Si: the Si(001) surface with 2 F and 1 Si added, structure c56b32
functional: PBEsol
energy referenced to the starting point: 0.34 eV